First-principles data

With AM05, we obtain for S substituting for O (site 4 of 9) in YZr4O9 [P1] (11.1% S) a N(E) within ~0.4 eV of EF of 0.269 states/eV per atom.